Computed values

TiSi2TaC4 (P3m1, no. 156), vanadium replacing Ti, 1/4 substitution | DFT-PBEsol (remark: doubtful: the average over energy may be far from the value at the Fermi level itself, and can even change the other way) | density of states within about 0.4 eV of the Fermi level: 0.271 states/eV per atom
(1 1 0)-oriented rock-salt scandium monosulfide surface, slab thickness = 7.3 Å | DFT-PBE (remark: doubtful: it includes the strain energy of another functional's geometry) | surface energy: 0.95 J/m²
ordered Cd0.5Zn0.5S (P3m1, no. 156), Au replacing Cd (AuCd) (site 1 of 2), 25% Au doping | DFT-r2SCAN (remark: doubtful) | net spin moment of the cell: 0.237 μB | largest spin moment on one atom: 0.093 μB
AlN, neutral Al vacancy in a sheet, 32-atom cell, N-rich | PET-OMat-S (machine-learned potential) | defect formation energy: 7.71 eV
(0 1 0)-oriented C54 titanium disilicide surface (Fddd, no. 70), slab thickness = 10.3 Å | AM05 | work function: 4.41 eV [expt.: TiSi2 (Fddd): work function 3.95 eV]
Ta2WMo2 (C2/m), (100) surface, 13.1 Å film | EAM (force field) | surface energy: 2.38 J/m²
MoReS4 (Cm), sheet, 1 layer | PBE+D3(BJ) | work function: 4.48 eV
Ti2MoWSi8 (C222, no. 21) | optB88-vdW | volume: 14.2 Å³ per atom
LiCa3MgB3N6 (R-3m, no. 166), O replacing N (ON), 1/12 substitution | PBE0 | calculated gap between filled and empty levels: 1.708 eV | net spin moment of the cell: 1 μB | largest spin moment on one atom: 0.070 μB
TiPtSi2 (P21/m) | PET-OMAD-S (machine-learned potential) | shear modulus (Hill average): 70.51 GPa | Young's modulus (Hill average): 182.9 GPa
(11-20)-oriented MgS2 surface (R-3m, no. 166), slab thickness = 10.0 Å | PET-OMAD-S (machine-learned potential) | surface energy: 0.65 J/m²
(1 1 0)-oriented tungsten surface, slab thickness = 9.0 Å | DFT-PBE | density of states within about 0.2 eV of the Fermi level: 0.702 states/eV per atom
Ga3PAs2 (P3m1, no. 156), Se replacing As (SeAs) (site 3 of 4), 8.33% Se doping | DFT-PBE | calculated widest gap near the Fermi level: 0.721 eV | calculated gap between filled and empty levels: 0.000 eV
ordered Cd0.5Mg0.5Cl2 (C2/m, no. 12), 2D slab, 2-layer | PBE+D3(BJ) | cleavage energy: 0.20 J/m²
Si2GeO6 (C2, no. 5) | HSE06@PBE | calculated widest gap near the Fermi level: 6.476 eV | calculated gap between filled and empty levels: 6.476 eV
(1 0 0)-oriented Pt3Se4Te2 surface (C2/m, no. 12), slab thickness = 10.1 Å | DFT-PBE | density of states within about 0.2 eV of the Fermi level: 0.505 states/eV per atom